| formula | case | functional | remark | result |
|---|---|---|---|---|
| Si dangling bond (backed by three N) with added Br near the interface of SiO2 on Si3N4 | 2.0 Å into the amorphous Si3N4 from interface 1 | HISS | one site in one model; the site was built around H, so may be tight; a lower structure may be missing; not checked against measurements | passivation reaction energy referenced to Br2 molecules, with the Fermi level at mid-gap of amorphous Si3N4 (negative = exothermic) -2.61 eV; E_reaction (passivation by HBr, −1/2 H2) at E_F = E_midgap of a-Si3N4, negative for exothermic -2.04 eV |
| Si_DB–Br complex (Si back-bonded to Ge, O and Si) close to the interface of the HfO2/SiO2 bilayer with Si0.75Ge0.25(001) fully strained to Si | 0.6 Å into the Si0.75Ge0.25 from interface 1, the upper (001) face of Si0.75Ge0.25 against SiO2 | HSE | one site in one model; the site was built around H, so may be tight; a lower structure may be missing; not checked against measurements | E_pass (vs. Br2 molecules, E_F at Si0.75Ge0.25 midgap, exothermic if negative) -1.79 eV; passivation reaction energy (negative if exothermic) from HBr, releasing 1/2 H2 (Fermi level at mid-gap of Si0.75Ge0.25) -1.25 eV |